DFT results

Within r2SCAN+rVV10, TaSn<sub>2</sub>Na<sub>3</sub>Se<sub>6</sub> in No. 12 is found to have a conduction-band density-of-states effective mass of 4.0 m₀, a N<sub>C</sub> (300 K) of 2e+20 cm⁻³, an energy difference between the first and second conduction bands of 0.06 eV, a hole effective mass of 0.16 m₀, a DOS effective mass m*<sub>DOS</sub> (holes) of 0.42 m₀ and an effective valence band density of states (300 K) of 6.9e+18 cm⁻³.

B<sub>2</sub>AsP in No. 115 was studied in r2SCAN, where its conduction-band density-of-states effective mass equals 1.1 m₀, its N<sub>C</sub> (300 K) equals 2.9e+19 cm⁻³, its energy difference between the first and second conduction bands equals 0.20 eV, its hole effective mass equals 0.31 m₀, its DOS effective mass m*<sub>DOS</sub> (holes) equals 0.70 m₀ and its effective valence band density of states (300 K) equals 1.5e+19 cm⁻³.

monoclinic CeNi2F8 in C2/m, monoclinic was studied in r2SCAN+U, where its conduction-band density-of-states effective mass equals 41 m₀, its N<sub>C</sub> (300 K) equals 6.7e+21 cm⁻³, its spacing of the two lowest conduction bands in the spin channel of the CBM equals 0.00 eV, its hole effective mass equals 3.8 m₀, its DOS effective mass m*<sub>DOS</sub> (holes) equals 5.3 m₀ and its effective valence band density of states (300 K) equals 3.1e+20 cm⁻³.

Within r2SCAN+rVV10, RuO<sub>4</sub> in No. 15 is found to have a conduction-band density-of-states effective mass of 2.8 m₀, a N<sub>C</sub> (300 K) of 1.2e+20 cm⁻³, an energy difference between the first and second conduction bands of 0.02 eV, a hole effective mass of 5.2 m₀, a DOS effective mass m*<sub>DOS</sub> (holes) of 11 m₀ and an effective valence band density of states (300 K) of 9.2e+20 cm⁻³.

Within r2SCAN+rVV10, C<sub>32</sub>H<sub>32</sub>N<sub>2</sub>O<sub>3</sub> in No. 5 is found to have a conduction-band density-of-states effective mass of 8.5 m₀, a N<sub>C</sub> (300 K) of 6.3e+20 cm⁻³, an energy difference between the first and second conduction bands of 0.01 eV, a hole effective mass of 15 m₀, a DOS effective mass m*<sub>DOS</sub> (holes) of 7.6 m₀ and an effective valence band density of states (300 K) of 5.2e+20 cm⁻³.

Within r2SCAN+rVV10, WCl<sub>6</sub> in No. 164 is found to have a conduction-band density-of-states effective mass of 1.3 m₀, a N<sub>C</sub> (300 K) of 3.8e+19 cm⁻³, an energy difference between the first and second conduction bands of 0.12 eV, a hole effective mass of 2.7 m₀, a DOS effective mass m*<sub>DOS</sub> (holes) of 3.7 m₀ and an effective valence band density of states (300 K) of 1.8e+20 cm⁻³.

Within r2SCAN, GdPS in No. 62 is found to have a conduction-band density-of-states effective mass of 1.2 m₀, a N<sub>C</sub> (300 K) of 3.4e+19 cm⁻³, a spacing of the two lowest conduction bands in the spin channel of the CBM of 0.00 eV, a hole effective mass of 2.0 m₀, a DOS effective mass m*<sub>DOS</sub> (holes) of 2.9 m₀ and an effective valence band density of states (300 K) of 1.2e+20 cm⁻³.

orthorhombic CsDyZnSe3 in Cmcm, orthorhombic was studied in r2SCAN+rVV10, where its conduction-band density-of-states effective mass equals 0.87 m₀, its N<sub>C</sub> (300 K) equals 2e+19 cm⁻³, its energy difference between the first and second conduction bands equals 0.25 eV, its hole effective mass equals 0.66 m₀, its DOS effective mass m*<sub>DOS</sub> (holes) equals 1.2 m₀ and its effective valence band density of states (300 K) equals 3.1e+19 cm⁻³.

Bi<sub>4</sub>MgP<sub>8</sub>O<sub>28</sub> in No. 1 was studied in r2SCAN, where its conduction-band density-of-states effective mass equals 12 m₀, its N<sub>C</sub> (300 K) equals 1.1e+21 cm⁻³, its energy difference between the first and second conduction bands equals 3.99 eV, its hole effective mass equals 5.9 m₀, its DOS effective mass m*<sub>DOS</sub> (holes) equals 8.1 m₀ and its effective valence band density of states (300 K) equals 5.7e+20 cm⁻³.

Within r2SCAN, RuAsTe in No. 4 is found to have a conduction-band density-of-states effective mass of 4.3 m₀, a N<sub>C</sub> (300 K) of 2.3e+20 cm⁻³, an energy difference between the first and second conduction bands of 0.00 eV, a hole effective mass of 1.1 m₀, a DOS effective mass m*<sub>DOS</sub> (holes) of 1.2 m₀ and an effective valence band density of states (300 K) of 3.5e+19 cm⁻³.

Within r2SCAN, Sn<sub>2</sub>Ru<sub>3</sub>Ta<sub>2</sub> in No. 160 is found to have a conduction-band density-of-states effective mass of 0.74 m₀, a N<sub>C</sub> (300 K) of 1.6e+19 cm⁻³, an energy difference between the first and second conduction bands of 0.57 eV, a hole effective mass of 0.68 m₀, a DOS effective mass m*<sub>DOS</sub> (holes) of 1.2 m₀ and an effective valence band density of states (300 K) of 3.5e+19 cm⁻³.

Within r2SCAN+U, Ca3Mo2Si3O12 in Ia-3d is found to have a conduction-band density-of-states effective mass of 0.95 m₀, a N<sub>C</sub> (300 K) of 2.3e+19 cm⁻³, a spacing of the two lowest conduction bands in the spin channel of the CBM of 0.39 eV, a hole effective mass of 4.6 m₀, a DOS effective mass m*<sub>DOS</sub> (holes) of 7.2 m₀ and an effective valence band density of states (300 K) of 4.8e+20 cm⁻³.

Within r2SCAN+U, Ni<sub>3</sub>Ag<sub>4</sub>Sb<sub>2</sub>O<sub>10</sub> in No. 12 is found to have a conduction-band density-of-states effective mass of 0.45 m₀, a N<sub>C</sub> (300 K) of 7.5e+18 cm⁻³, a spacing of the two lowest conduction bands in the spin channel of the CBM of 1.58 eV, a hole effective mass of 1.7 m₀, a DOS effective mass m*<sub>DOS</sub> (holes) of 2.4 m₀ and an effective valence band density of states (300 K) of 9.6e+19 cm⁻³.

Within r2SCAN, HgLiNa<sub>2</sub>F<sub>6</sub> in No. 1 is found to have a conduction-band density-of-states effective mass of 16 m₀, a N<sub>C</sub> (300 K) of 1.6e+21 cm⁻³, a spacing of the two lowest conduction bands in the spin channel of the CBM of 4.14 eV, an absolute energy difference between the majority- and minority-spin conduction band edges of 3.70 eV, a hole effective mass of 4.7 m₀ and a DOS effective mass m*<sub>DOS</sub> (holes) of 3.2 m₀.

CdMg<sub>2</sub>SeS<sub>2</sub> in No. 36 was studied in r2SCAN+rVV10, where its conduction-band density-of-states effective mass equals 0.24 m₀, its N<sub>C</sub> (300 K) equals 3e+18 cm⁻³, its energy difference between the first and second conduction bands equals 1.08 eV, its hole effective mass equals 2.3 m₀, its DOS effective mass m*<sub>DOS</sub> (holes) equals 3.0 m₀ and its effective valence band density of states (300 K) equals 1.3e+20 cm⁻³.

Within r2SCAN+U, MnCuF<sub>6</sub> in No. 148 is found to have a conduction-band density-of-states effective mass of 5.1 m₀, a N<sub>C</sub> (300 K) of 2.9e+20 cm⁻³, a spacing of the two lowest conduction bands in the spin channel of the CBM of 0.01 eV, a hole effective mass of 2.1 m₀, a DOS effective mass m*<sub>DOS</sub> (holes) of 4.1 m₀ and an effective valence band density of states (300 K) of 2.1e+20 cm⁻³.